* amorphous InGaZnO_x (In/Ga/Zn molar ratio 3/2/1), O atom (bonded to 2 In, 1 Ga and 1 Zn at 1.87 to 2.20 Å), undefected host, quenched structure no. 8: LAK on r²SCAN geometries (remark: such values missed their lab check; a learned potential made the glass) electric quadrupole coupling constant C_Q of the O-17 nucleus -2.57 MHz
* gaseous GaH2(CH3): ωB97X-D3(BJ) dipole moment μ 0.77 D
* low quartz (silicon dioxide), C_Si-K_i, charge 0, spin 1/2, about C1 symmetry, nucleus: Si with 4 O at 1.60 to 1.64 Å, 2.67 Å from the atom with the most spin: r²SCAN on HSE06 geometries ∫(ρ↑ − ρ↓) dV over the atom's Voronoi cell 0.004 electrons
* 4H-SiC(0001), with one OH on each top Si atom, band of the O-H stretch of weakly hydrogen-bonded OH bonded to Si (one mode per cell) at the reacting site after the step O-H* + Hf(NMe2)4 → O-Hf(NMe2)3* + HNMe2, 1.0 nm² cell: r²SCAN+rVV10 (remark: an idealized termination; the product may have lower forms) bond length averaged over the stretching bonds 0.968 angstrom, Cartesian interatomic force constant along the bond 46.5 eV/Å², d(H···O) 2.30 angstrom